Computed values

| formula | case | theory | remark | per-cell infrared absorption intensity summed over x and y in the surface plane [km/mol] |
|---|---|---|---|---|
| Q³ α-cristobalite SiO2(101) surface (4.9 SiOH nm⁻²) | band of the rock of CH2 bonded to C and N (mixed with the rock of CH3 bonded to C; the lower in wavenumber of 2 such; 2 modes per cell) at the reacting site after the step O-SiMe3* + SiH2(NEt2)2 → O-SiH2(NEt2)* + SiMe3(NEt2) (earlier: SiMe3(NMe2) binds at O-H and loses NMe2 as HNMe2), 1.6 nm² supercell | DFT-PBEsol | not checked against measurements; the product may have lower forms; rough, from few k-points | 28 |